Calculated properties

- AlN(0001) with three NH<sub>2</sub> and one NH<sub>3</sub> per four surface Al atoms, reaction NH2* + BuSH → SBu* + NH3 (BuSH = butanethiol), 1.00 nm² surface unit cell: rev-vdW-DF2//r2SCAN+rVV10 (remark: r2SCAN+rVV10 missed its lab check on barriers; the polar slab has an unscreened field; the saddle may be that of another motion) activation barrier (from the adsorbed state) 1.87 eV, transition-state energy (relative to the separated reactants) 1.39 eV
- NH<sub>3</sub> adsorbed on the Mo(110) surface precovered with 2.7 × 10^14 CH<sub>2</sub>CHCH<sub>2</sub>/cm², 1.12 nm² surface supercell: RPBE//rev-vdW-DF2 (remark: the same calculation in rev-vdW-DF2 missed its lab check on clean surfaces) adsorption energy (negative if bound) -0.30 eV, change in adsorption energy from the clean surface (positive if weaker) 0.37 eV
- one Ru atom on free-standing monolayer 1H-MoS2 with a 21.8° tilt boundary of pentagons and heptagons, with Mo-Mo bonds: r2SCAN+rVV10 (remark: not checked against measurements; assumes that the spin changes freely; leaving the opening costs more) barrier to pass through the sheet from where it lands 1.18 eV
- SiH<sub>2</sub>-Si + F⁻ reaction in water (Si–Si cleavage, (100)-like edge of the H-capped Si10 cage), explicit solvation by 3 extra waters, 1 molar etchant, direct channel, not via an adduct: r2SCAN-D4/SMD//B3LYP-D4 (remark: this method missed its lab check; the change with temperature is unreliable) log10 of the Eyring rate per bond in s⁻¹ (80 °C, 1 mol/L of etchant) -2.4
- zinc blende InAs, point defect Li<sub>In</sub>: DD-RSH-CAM (remark: a further charge may be stable; this method missed its lab check) highest stable charge 0.00 e, lowest stable charge -2 e
- dissociation of adsorbed Cu(CF<sub>3</sub>C(O)CC(CF<sub>3</sub>)O) into Cu* and CF<sub>3</sub>C(O)CC(CF<sub>3</sub>)O* on Cu(111): rev-vdW-DF2 Cu-O distance in the transition state (breaking bond) 2.54 Å, magnitude of the transition state's imaginary frequency (rigid slab) 17 cm-1, net Bader charge on the adsorbate in the transition state -0.98 e, zero-point correction to the forward barrier -0.01 eV
- fourth transition state in the aqueous cleavage of the Si-N bond of SiH2(NH2)-NHSiH3 (a cluster model of hydrogen-rich nitride or polysilazane) by F⁻, 3 further explicit waters, etchant at 1 mol/L, associative path; at this point: H transfer: ωB97M-V/SMD//B3LYP-D4 Si-N Wiberg bond order (bond to the leaving group) 0.48, intrinsic atomic orbital charge on the central Si 1.31 e, intrinsic atomic orbital charge on the leaving N -1.04 e
- fcc Pt, point defect W<sub>Pt</sub>: PBEsol (remark: this method missed its lab check) change in formation energy at a hydrostatic volume change of -1.5% 3 meV, change in formation energy at a hydrostatic volume change of +1.5% -2 meV, change in formation energy at -2% biaxial strain in the (111) plane 64 meV, change in formation energy at +2% biaxial strain in the (111) plane 60 meV, change in formation energy at -1% strain under uniaxial stress along [100] 2 meV, change in formation energy at +1% strain under uniaxial stress along [100] 1 meV
- bare Ru(0001), reaction [C5H6O2]H* + Hf(OtBu)4 → [C5H6O2]Hf(OtBu)3* + tBuOH (Hf(OtBu)4 = tetrakis(tert-butoxo)hafnium) at a full inhibitor layer of acetylacetone (enol) (bound by Hacac → C5H7O2* + ½ H2; 2.5 per nm²), 1.57 nm² cell, gas at 10 Pa: transition-state theory on r2SCAN+rVV10 (remark: not checked against measurements; with estimated vibrations) log10 of the rate constant of desorption of the gaseous product in s⁻¹ (250 °C) 4.0, log10 of the reaction probability per collision (250 °C) -10.9
- pristine Ir(111), intact adsorbed CH3, areal coverage of 0.98 per square nanometer: r2SCAN on r2SCAN+rVV10 geometries work function with the adsorbate 5.37 eV
- Nb2N (P-31m), H migration by the interstitial mechanism, no tunneling, in the fastest direction, within the (001) plane, under 1 bar of H2, as if the solution stayed dilute and no compound formed: PBEsol + harmonic transition-state theory on rescaled r2SCAN geometries and vibrations (remark: not checked against measurements; reaching this path from the most stable site may cost more) log10 of the permeability in atoms/(m s) (800 °C) 16.9
- (001)Ge/Al<sub>2</sub>O<sub>3</sub> structure, O atom (bonded to 1 Ge at 1.85 Å and 2 Al at 1.89 to 1.90 Å; 1.3 Å into the amorphous Al2O3 from the interface) in a stack: HSE06 (remark: one small model of the interface) intrinsic-atomic-orbital (IAO) charge of O (ground state) -0.83 e
- amorphous In-Zn-O with In:Zn = 1:1, In atom (bonded to 6 O at 2.09 to 2.32 Å), pristine, quenched model 4: HSE06 on r2SCAN geometries (remark: such values missed their lab check, which had only other elements; a learned potential made the glass) quadrupole coupling C_Q of ¹¹⁵In -135 MHz
- gas-phase electron-impact dissociative ionization ZrO(OH)<sub>2</sub> + e⁻ → OH⁺ + ZrO(OH) + 2e⁻: ωB97M-V//ωB97X-D3(BJ) (remark: not checked against measurements) thermochemical threshold energy at 0 K 18.29 eV
- amorphous In-Ga-Zn oxide (In:Ga:Zn = 5:1:6), O atom (bonded to 4 Zn; 1.83 Å from the defect) at an O vacancy (charge +2; the missing O was bonded to 1 In and 3 Zn; nearest metals Zn at 1.8 Å, Zn at 2.4 Å, Zn at 2.5 Å, Zn at 2.9 Å and In at 3.2 Å): r²SCAN (remark: not checked against measurements; a learned potential made the glass; without the cell's charged background, about 0.2 eV higher per unit of positive charge; with the core hole its sign may differ) initial-state O 1s binding-energy shift (relative to its element's mean in the defect-free film) 0.62 eV, initial-state O 1s binding-energy shift (relative to the same atom without the defect) 0.57 eV
- adsorbed H<sub>2</sub>S on bare Ti(0001), not dissociated, surface concentration 0.84E14 cm-2: r2SCAN+rVV10 (remark: the slab's magnetism is unchecked; the slab's magnetism is probably much exaggerated; at best metastable, as a reacted form is lower in r2SCAN+rVV10) shortest bond from adsorbate S to surface Ti 2.47 Å, largest change in S-H bond length on adsorption 0.033 Å
- Mo(NH)Cl₃* → Mo(HCl)NCl₂* on the Mo/N-terminated β-Mo₂N(001) surface: rev-vdW-DF2 (remark: this method missed its lab check; the program warned about an electronic state; no saddle was found on the path) energy of the proposed path's top above the adsorbed reactant 2.19 eV
- BN (F-43m), As on N's site, neutral: r²SCAN displacement of As from the lattice site 0.00 Å
- one Cl atom replacing one O atom in amorphous In-Ga-Zn oxide (In:Ga:Zn atomic ratio 4:2:3), n-type limit (E<sub>F</sub> at the CBM), chemical potentials set by ½Cl<sub>2</sub> and ½O<sub>2</sub>, original first shell of the O site: Zn at 2.08 Å, In at 2.11, 2.18 and 2.21 Å: DD-PBE0 (remark: a learned potential made the glass; not checked against measurements; one site in one model) formation energy (charge +1) 2.66 eV, formation energy (charge -1) 3.72 eV
- SnF<sub>4</sub> bulk phase (I4/mmm), etch reaction SnF4(s) + Hacac(g) → SnF3(acac)(g) + HF(g): rev-vdW-DF2//r2SCAN+rVV10 (remark: only r2SCAN+rVV10 has a lab check's verdict) overall reaction energy per atom removed 1.10 eV
- wurtzite GaN, point defect Cr<sub>Ga</sub>, charge +1, spin 1, about C3v symmetry, nucleus: N with 1 Cr at 1.88 Å and 3 Ga at 1.99 Å, 1.88 Å from the atom with the most spin, mean of 4 alike: PBEsol on HSE06 geometries isotropic ¹⁴N hyperfine coupling a -3.42 MHz, axial ¹⁴N hyperfine coupling b (A∥ = a + 2b) -0.72 MHz, quadrupole coupling eQVzz/h of ¹⁴N 0.09 MHz, net spin on the atom (in its Voronoi cell) 0.002 electrons
- a-HfO<sub>2</sub> slab with 6.7 surface OH per nm², reaction O-[C6H11]* + MoCl5 → O-MoCl4* + [C6H11]Cl at a full inhibitor layer of 3-hexyne (bound by hexyne + H* → C6H11*; 2.5 per nm²), less one molecule per cell,, 1.19 nm² surface unit cell: r2SCAN+rVV10 (remark: one patch of a glass that a learned potential made) Bader charge of the reacting O atom at the transition state -1.06 e, Bader charge of the reacting C atom at the transition state -0.30 e, Bader charge of the reacting Mo atom at the transition state 2.26 e, Bader charge of the reacting Cl atom at the transition state -0.53 e
- amorphous-phase SrTiO<sub>3</sub>, reaction Sr-O + H2O → Sr-OH + H-O of one molecule with one Sr-O bond, at one 2.63 Å bond picked for a low transition state, with the attacked Sr bonded to 7 O, and the leaving O to 1 Ti and 3 Sr at angles of 90°, 118° and 145° to the bond, with the molecule beside it, before it reacts: r2SCAN+rVV10 (remark: a learned potential made the glass; other bonds change too) Bader charge of the attacked Sr 1.62 e, Bader charge of the leaving O -1.29 e, Bader charge of the molecule's O -1.36 e, Bader charge of the transferred H 0.62 e
- gas-phase dissociative electron attachment e⁻ + PMe2(SMe) → PMe(SMe) + CH3⁻: ωB97M-V//ωB97X-D3(BJ) (remark: not checked against measurements) thermochemical threshold energy at 0 K 2.88 eV